Computed values

Calculations on a neutral vacancy on the Mg sublattice (V_Mg) in MgSb4Te7 [No. 164] (cell size N_atoms = 48) with r2SCANh yield a computed widest gap in the density of states around E_F of 0.383 eV. With HSE06, we obtain for Pb3Sn2Se4Te [Cm] (remark: doubtful: the cell's symmetry or starting geometry may have kept it from a lower structure) a computed widest gap in the density of states around E_F of 0.437 eV and a computed energy separation between the highest filled and lowest empty states of 0.437 eV.